DFT results

crystal; symmetry; case; functional; remark; result
PtZn3; I4/mmm; Pd substituting for Pt, 1 in 9; r²SCAN; -; density of states within about 0.4 eV of the Fermi level 0.217 states/eV per atom
α-titanium; P6₃/mmc; La_{Ti} defect, 1 in every 36 substituted; r2SCAN+SOC; -; density of states within about 0.4 eV of the Fermi level 1.179 states/eV per atom
orthorhombic copper germanium selenide; Imm2; Bi_{Se} defect (next to 3 Cu and 1 Ge), 1 in every 15 substituted; r²SCAN; -; density of states within about 0.4 eV of the Fermi level 0.244 states/eV per atom
WSnS₄; Pmmn; -; rVV10; -; formation energy -0.42 eV/atom
Co₂PtSi₂; -; (100) thin film, roughly 13 angstroms thick, using the ordered phase's crystallographic axes; GGA-PBEsol; -; work function 4.94 eV
Y₃Zn₂Ga₄; C2/m; Hf_{Y} defect (site 2 of 2), 1 in every 9 substituted; r²SCAN; -; substitution energy 0.95 eV
Li₄LaSb₃O₈; I4mm; -; HSE; -; mean electron effective mass 0.24 m_e
MnFe₂Ni; P-6m2; neutral V_{Mn} defect, 36-atom supercell, elemental reference states; r²SCAN; -; formation energy 1.33 eV
ZrSHBr; R3m; -; r2SCAN+D3(BJ); -; mean electron effective mass 0.92 m_e
Zr₃Ti₃FeSe₂; P31m; -; r²SCAN; -; formation energy -0.65 eV/atom
MgAu₂F₈; C2/m; atomically thin sheet, 1L; rVV10; -; formation energy -1.76 eV/atom
MgCd₂ZnS₄; I-4; neutral Zn_{Cd} defect (site 2 of 2), 32-atom supercell, elemental reference states; r²SCAN; -; formation energy -0.18 eV
β-magnesium molybdate; -; Cu_{Mo} defect (site 1 of 2), 1 in every 4 substituted; r²SCAN; -; "net spin moment of the cell 3 μB; median energy of the optical transitions 4.968 eV"
A15 chromium metal; -; Na_{Cr} defect (12-fold site), 1 in every 32 substituted; r2SCAN+SOC; doubtful: it includes the strain energy of another functional's geometry; substitution energy 5.33 eV
TiRuPtAl(110); P4mm; 8.9 Å thick film; r2SCAN+D3(BJ); -; density of states within about 0.2 eV of the Fermi level 0.299 states/eV per atom
MgRuGa2; P21/c; (010) surface, 7.4 Å film; GGA-PBEsol; -; work function 4.43 eV